formula  space group  theory  remark  result
RbAgSm2S4 (rubidium silver samarium sulfide)  Cmcm, orthorhombic  PBE  4f levels left out  calculated direct gap E_g^dir 1.52 eV
Li2PdSb2  P21/c  HSE06  -  calculated direct gap E_g^dir 0.84 eV
CsCrO2 (cesium chromium oxide)  I-4, tetragonal  HSE06  -  calculated direct gap E_g^dir 0.91 eV
CsCuCdTe2  I-4m2  HSE06  -  calculated direct gap E_g^dir 2.06 eV
KY(SO4)2  C2  HSE06  -  calculated direct gap E_g^dir 7.61 eV
MgBeH4  Cmcm  HSE06  -  calculated direct gap E_g^dir 4.61 eV; volumetric mass density 1.16 g/cm3; energy relative to competing phases 13 meV per atom
bismuth indate (BiInO3)  R3c, rhombohedral  r2SCANh  -  calculated direct gap E_g^dir 4.47 eV; volumetric mass density 8.55 g/cm3; energy relative to competing phases 36 meV per atom
CdBiO2Br  Amm2, orthorhombic  HSE06  -  calculated direct gap E_g^dir 3.39 eV
Cr2VO3(OH)3  P212121  r2SCAN+U+rVV10  -  calculated direct gap E_g^dir 1.76 eV
LiNaGeS3  Cc, monoclinic  HSE06  -  calculated direct gap E_g^dir 2.82 eV
TlSc2F7 (thallium scandium fluoride)  I4/mmm, tetragonal  HSE06  -  calculated direct gap E_g^dir 6.02 eV
Cu4Cs2ClF11  C2, monoclinic  HSE06  -  calculated direct gap E_g^dir 2.11 eV; volumetric mass density 4.36 g/cm3